isolated Ne⁰–Pb⁰ atom pair, lowest electronic state found, relative to the separated-atom limit
functional: scalar-relativistic MP2
remark: not checked against measurements; lacks spin-orbit coupling, which matters here
E_int at R = 0.9 Å: 169.0 eV
E_int at R = 1 Å: 109.4 eV
E_int at R = 1.1 Å: 69.96 eV
E_int at R = 1.2 Å: 44.77 eV
E_int at R = 1.3 Å: 28.80 eV
E_int at R = 1.4 Å: 18.67 eV

isolated Ca⁰–Rh⁰ atom pair, lowest electronic state found, relative to the separated-atom limit
functional: scalar-relativistic ωB97M-V
remark: not checked against measurements
E_int at R = 1.2 Å: 40.86 eV
E_int at R = 1.3 Å: 24.20 eV
E_int at R = 1.4 Å: 13.63 eV
E_int at R = 1.5 Å: 7.071 eV
E_int at R = 1.6 Å: 3.145 eV
E_int at R = 1.8 Å: -0.341 eV

an isolated pair of neutral V and Co atoms, lowest electronic state found, relative to the separate atoms
functional: scalar-relativistic CCSD(T)
remark: not checked against measurements; less sure, as one determinant describes the pair poorly
E_int at R = 0.35 Å: 2993.0 eV
E_int at R = 1.3 Å: 7.742 eV
E_int at R = 1.4 Å: 3.382 eV
E_int at R = 1.6 Å: -0.275 eV

isolated Y⁰–Bi⁰ atom pair, lowest electronic state found, relative to the separated-atom limit
functional: scalar-relativistic CCSD(T)
remark: not checked against measurements; lacks spin-orbit coupling, which matters here; less sure, as one determinant describes the pair poorly
E_int at R = 1.8 Å: 13.87 eV

isolated In⁰–Sn⁰ atom pair, lowest electronic state found, relative to the separated-atom limit
functional: scalar-relativistic ωB97M-V
remark: not checked against measurements
E_int at R = 0.8 Å: 691.6 eV
E_int at R = 0.9 Å: 440.6 eV
E_int at R = 1 Å: 284.5 eV
E_int at R = 1.1 Å: 183.0 eV
E_int at R = 1.2 Å: 117.5 eV
E_int at R = 1.3 Å: 75.65 eV

isolated V⁰–Pb⁰ atom pair, lowest electronic state found, relative to the separated-atom limit
functional: scalar-relativistic LDA
remark: not checked against measurements
E_int at R = 0.3 Å: 10459.1 eV
E_int at R = 0.35 Å: 6973.3 eV
E_int at R = 0.4 Å: 4763.3 eV
E_int at R = 0.45 Å: 3366.3 eV
E_int at R = 0.5 Å: 2449.3 eV
E_int at R = 0.6 Å: 1353.6 eV

isolated Mn⁰–Cd⁰ atom pair, lowest electronic state found, relative to the separated-atom limit
functional: scalar-relativistic r2SCAN
remark: not checked against measurements
E_int at R = 0.3 Å: 7750.9 eV
E_int at R = 0.35 Å: 5214.1 eV
E_int at R = 0.4 Å: 3635.3 eV
E_int at R = 0.45 Å: 2618.1 eV
E_int at R = 0.5 Å: 1934.5 eV
E_int at R = 0.6 Å: 1042.2 eV

isolated Ar⁰–Pb⁰ atom pair, lowest electronic state found, relative to the separated-atom limit
functional: scalar-relativistic LDA
remark: not checked against measurements
E_int at R = 0.7 Å: 705.5 eV
E_int at R = 0.8 Å: 429.8 eV
E_int at R = 0.9 Å: 272.3 eV

isolated F⁰–Xe⁰ atom pair, lowest electronic state found, relative to the separated-atom limit
functional: scalar-relativistic CCSD(T)
remark: not checked against measurements
E_int at R = 0.5 Å: 953.5 eV
E_int at R = 0.6 Å: 548.3 eV
E_int at R = 0.7 Å: 337.3 eV
E_int at R = 0.8 Å: 213.0 eV
E_int at R = 0.9 Å: 131.9 eV
E_int at R = 1 Å: 80.38 eV

isolated Cl⁰–Mn⁰ atom pair, lowest electronic state found, relative to the separated-atom limit
functional: scalar-relativistic Hartree-Fock
remark: not checked against measurements
E_int at R = 1.8 Å: -0.205 eV
E_int at R = 2 Å: -2.355 eV

an isolated pair of neutral Mo and La atoms, lowest electronic state found, relative to the separate atoms
functional: scalar-relativistic Hartree-Fock
remark: not checked against measurements
E_int at R = 1.4 Å: 48.36 eV
E_int at R = 1.5 Å: 31.33 eV
E_int at R = 1.6 Å: 20.39 eV
E_int at R = 1.8 Å: 8.562 eV
E_int at R = 2 Å: 3.947 eV
E_int at R = 2.2 Å: 2.132 eV

isolated Na⁰–La⁰ atom pair, lowest electronic state found, relative to the separated-atom limit
functional: scalar-relativistic ωB97M-V
remark: not checked against measurements
E_int at R = 1.1 Å: 72.19 eV
E_int at R = 1.2 Å: 51.65 eV
E_int at R = 1.3 Å: 37.57 eV
E_int at R = 1.4 Å: 27.44 eV
E_int at R = 1.5 Å: 20.03 eV
E_int at R = 1.6 Å: 14.32 eV